SrAl2SiO3N2 (P212121): calculated and measured properties

Density: expt.: 3.701 g/cm³ (orthorhombic, calculated from lattice parameters) | calculated: HSE06 3.62 g/cm³; r2SCAN 3.63 g/cm³; r2SCANh 3.65 g/cm³